Within DFT-HSE06, V3Rh2Pt (space group P4/mmm) is found to have a single-crystal elastic constant C33 of 441.5 GPa, a single-crystal elastic constant C44 of 108.5 GPa, a VRH Poisson's ratio of 0.329, a longitudinal sound velocity vl (polycrystalline) of 5.972 km s⁻¹, a vt (polycrystal) of 3.013 km s⁻¹ and an elastic Debye temperature θD of 423.4 K.
tetragonal intermetallic Au4Ag3 (space group I4/mmm) was studied in EAM (force field), where its lowest q = 0 optical phonon frequency ν_opt (minus sign if imaginary) equals 33.82 1/cm.
Within HSE06+D3(BJ), CaS2O6 (space group R3) (remark: without LO-TO splitting) is found to have a maximum zone-center phonon frequency (no LO-TO splitting) of 1266 1/cm.
Within DFT-HSE06, Zr3AuGa5 (space group P-62m) is found to have a computed E_gap of 0.00 eV.
Within PET-OMat-S (machine-learned potential), rhombohedral Al4GaP4As (space group R3m) is found to have a single-crystal elastic constant C44 of 40.49 GPa, a VRH Poisson's ratio of 0.253, a HV (empirical estimate) of 6.919 GPa, a longitudinal sound velocity vl (polycrystalline) of 6.885 km s⁻¹, a vt (polycrystal) of 3.959 km s⁻¹ and an elastic Debye temperature θD of 471.6 K.
Within r²SCAN+SOC, triclinic Ca3SrN4H2 (space group P1) (remark: doubtful: it includes the strain energy of another functional's geometry) is found to have a ΔEf of -0.69 eV per atom.
Within PET-MAD-S 1.6 (machine-learned potential), triclinic intermetallic Pd6CuAg2Zn3 (space group P-1) is found to have a vt (polycrystal) of 1.947 km s⁻¹ and an elastic Debye temperature θD of 266.7 K.
triclinic strontium zirconium lead oxide SrZrPbO5 (space group P-1) was studied in SevenNet-0 (machine-learned potential), where its ΔEf equals -2.32 eV per atom.
monoclinic Hg2Cd2Mg2TeS5 (space group C2) (+3% uniaxial strain along [010]) was studied in DFT-HSE06, where its computed E_gap equals 1.54 eV.
rhombohedral Sn2SSe (space group R-3m) was studied in PET-OMAD-S (machine-learned potential), where its volume per atom equals 24.9 Å3/atom.
Within SOGGA, cubic intermetallic CrMn2Ga (space group Fm-3m) (+1.2% biaxial strain in the (001) plane) (remark: doubtful) is found to have an electronic density of states near the Fermi level (within about 0.2 eV) of 0.814 states/eV per atom, an average Fermi velocity of 2.093 10⁵ m/s, a spin polarisation near the Fermi level of -78.43 %, a maximum local spin moment of 0.987 μB, an energy difference ΔE with respect to the unstrained lattice of 2.926 meV per atom and an average in-plane stress (σxx + σyy)/2 (tensile > 0) of 3.465 GPa.
tetragonal intermetallic TiTaCu (space group P4/nmm) (at 9 GPa) was studied in DFT-r2SCAN, where its electronic density of states near the Fermi level (within about 0.2 eV) equals 0.850 states/eV per atom.